DFT results

1. trigonal LiNbO3: DFT-r2SCAN (remark: doubtful) electron band mass 1.47 m_0
2. hexagonal CsCdBr3: vdW-DF-cx electron band mass 0.32 m_0
3. cubic perovskite BaTiO3: GLLB-SC electron band mass 0.77 m_0 [expt.: BaTiO3 (P4mm): electron mass = 6.5 m_e (n-type)]
4. magnesium cadmium oxide (MgCdO2) [P-4m2]: DFT-PBEsol electron band mass 0.21 m_0
5. Y2TlInO2Se2 [Pmm2], superlattice with 1/1 periodicity: DFT-PBEsol (remark: doubtful: the gap is so narrow that the bands may be inverted) electron band mass 0.36 m_0
6. Al2AsP [P3m1], superlattice with 1/1 periodicity: DFT-PBEsol electron band mass 0.32 m_0
7. Sn2Ge2TeSSe2 [Pm], superlattice with 2/2 periodicity: MS2 (remark: doubtful: the gap is so narrow that the bands may be inverted) electron band mass 0.22 m_0
8. K4Cl2IBr [P2/m], 1 + 1 superlattice: DFT-PBE electron band mass 0.41 m_0
9. LaTeBr [Pnma]: DFT-PBE electron band mass 0.57 m_0
10. cubic perovskite SrTiO3: DFT-PBEsol electron band mass 0.54 m_0 [expt.: electron mass = 1.3 m_e (density-of-states, degenerate n-type, Schottky barrier tunnelling)]
11. Mg3AsP [P3m1], superlattice with 1/1 periodicity: WC electron band mass 0.33 m_0
12. yttrium niobium oxide (YNbO4) [I-4m2]: DFT-PBEsol (remark: doubtful) electron band mass 0.45 m_0
13. Cu2ScAlO4 [P-3m1], 1 + 1 superlattice: DFT (LDA) electron band mass 0.59 m_0
14. LiScSeS [P-6m2], superlattice with 3/3 periodicity: DFT-PBEsol (remark: doubtful: differences from other cells or methods may come from unequal k-meshes, smearings or other settings) electron band mass 1.02 m_0
15. sodium lithium telluride (NaLiTe) [P4/nmm]: DFT-PBEsol (remark: doubtful) electron band mass 0.20 m_0
16. BaSrZnMoO6 [R-3m], 2 + 2 superlattice: DFT-PBEsol electron band mass 1.47 m_0
17. HgZnSiSe2S2 [C2], superlattice with 1/1 periodicity: DFT-PBEsol electron band mass 0.17 m_0
18. ScInB2N4 [P3m1], superlattice with 1/1 periodicity: DFT-PBE electron band mass 0.39 m_0
19. aluminum gallium phosphide (AlGaP2) [P-4m2], superlattice with 4/4 periodicity: DFT-PBEsol (remark: doubtful) electron band mass 0.37 m_0
20. indium aluminum phosphide (InAlP2) [P-4m2]: PBEsol+SOC (remark: doubtful) electron band mass 0.15 m_0
21. Al2Ga2PAs2Sb [Cm], superlattice with 2/2 periodicity: DFT-r2SCAN electron band mass 0.12 m_0
22. ScInN2 [P3m1], 1 + 1 superlattice: DFT-r2SCAN electron band mass 0.22 m_0
23. magnesium cadmium telluride (MgCdTe2) [P-4m2]: DFT-PBE electron band mass 0.13 m_0
24. lithium silver tantalum oxide (LiAgTa2O6) [R32], superlattice with 1/1 periodicity: DFT-PBE electron band mass 0.63 m_0
25. lead hafnium zirconium oxide (Pb2HfZrO6) [P4mm], superlattice with 2/2 periodicity: DFT-PBEsol electron band mass 0.32 m_0
26. Al2Ga2P2AsSb [C2], superlattice with 1/1 periodicity: RPBE+D3 electron band mass 0.16 m_0
27. Ag2AlInTe4 [I-4], 1 + 1 superlattice: DFT-r2SCAN electron band mass 0.11 m_0
28. sodium silver indium selenide (NaAgIn2Se4) [I-4], superlattice with 1/1 periodicity: DFT (LDA) electron band mass 0.10 m_0
29. SnSiC2 [P6_3mc]: GLLB-SC electron band mass 0.33 m_0
30. magnesium mercury selenide (MgHg2Se3) [C2]: DFT-PBEsol electron band mass 0.41 m_0
31. Ge4S2TeSe [Pm], superlattice with 1/1 periodicity: rVV10 electron band mass 0.29 m_0
32. Y4AlInN6 [Pmmm], 1 + 1 superlattice: DFT-PBE (remark: doubtful) electron band mass 0.33 m_0